beta-Si3N4 (P63/m), Ge on Si's site, in its lowest form at each charge by DD-r2SCAN (remark: not checked against measurements) -> lowest principal value of the force dipole tensor at defect charge q = -2, Fermi level at the top of the valence band (positive when it dilates the crystal) 4.3 eV, middle eigenvalue of the elastic dipole tensor, charge state -2, EF at the valence band maximum (positive for lattice expansion) 5.3 eV, largest principal value of the elastic dipole tensor in charge state -2 with the Fermi level at the VBM (positive for lattice expansion) 21.8 eV
β-Ga2O3 (C2/m), Ta on Ga's site, octahedral Ga site, charge +2, no free-carrier scattering, 1e20 defects/cm³, averaged over directions by r2SCAN + T-matrix and Boltzmann transport (remark: this method missed its lab check on dopants that give free carriers; the defect's scattering is probably a little low) -> 300 K lattice thermal conductivity with phonon MFPs boundary-limited to 20 nm 5.06 W/mK, 300 K lattice thermal conductivity with phonon MFPs boundary-limited to 100 nm 7.54 W/mK, 300 K lattice thermal conductivity with phonon MFPs boundary-limited to 1000 nm 11.0 W/mK